HfAuB [Cmcm, #63] was studied in r2SCAN, where its reflectance (450 nm) equals 43 %, its reflectance (550 nm) equals 45 %, its reflectance (633 nm) equals 51 % and its reflectance (650 nm) equals 51 %.
Ca₂Au₂Ga₃ [C2/m, #12] was studied in r2SCAN, where its reflectance (450 nm) equals 64 %, its reflectance (550 nm) equals 61 %, its reflectance (633 nm) equals 67 % and its reflectance (650 nm) equals 66 %.
Within r2SCAN, ordered Hf₀.₅Zr₀.₅Zn [P4/mmm, #123] is found to have a reflectance (450 nm) of 56 %, a reflectance (550 nm) of 57 %, a reflectance (633 nm) of 55 % and a reflectance (650 nm) of 54 %.
Zr₄RhPd [P4/mcc, #124] was studied in r2SCAN, where its reflectance (450 nm) equals 53 %, its reflectance (550 nm) equals 60 %, its reflectance (633 nm) equals 61 % and its reflectance (650 nm) equals 61 %.
Sr₂LaTe₃ [P3̄m1, #164] was studied in r²SCAN+rVV10, where its reflectance (450 nm) equals 22 %, its reflectance (550 nm) equals 13 %, its reflectance (633 nm) equals 9 % and its reflectance (650 nm) equals 11 %.
Within r2SCAN, ordered ScZr₀.₅Ti₀.₅P₂ [P2/m, #10] is found to have a reflectance (450 nm) of 39 %, a reflectance (550 nm) of 40 %, a reflectance (633 nm) of 38 % and a reflectance (650 nm) of 38 %.
Within r2SCAN, Hf₄GaC₂Bi [P6̄m2, #187] is found to have a reflectance (450 nm) of 45 %, a reflectance (550 nm) of 52 %, a reflectance (633 nm) of 54 % and a reflectance (650 nm) of 56 %.
Hf₃Rh [P4/mmm, #123] was studied in r2SCAN, where its reflectance (450 nm) equals 50 %, its reflectance (550 nm) equals 57 %, its reflectance (633 nm) equals 57 % and its reflectance (650 nm) equals 57 %.
Within r2SCAN, LaNiAgP₂ [P4/nmm, #129] is found to have a reflectance (450 nm) of 44 %, a reflectance (550 nm) of 44 %, a reflectance (633 nm) of 41 % and a reflectance (650 nm) of 42 %.
Within r²SCAN+rVV10, Sb3O2S2 [C2/m] is found to have a reflectance (450 nm) of 40 %, a reflectance (550 nm) of 30 %, a reflectance (633 nm) of 29 % and a reflectance (650 nm) of 29 %.
Within r2SCAN, Ca2Si3 [Cmcm] is found to have a reflectance (450 nm) of 35 %, a reflectance (550 nm) of 23 %, a reflectance (633 nm) of 38 % and a reflectance (650 nm) of 41 %.
Within r²SCAN+rVV10, Ba₃IrCl₂ [C2/m, #12] is found to have a reflectance (450 nm) of 36 %, a reflectance (550 nm) of 29 %, a reflectance (633 nm) of 26 % and a reflectance (650 nm) of 25 %.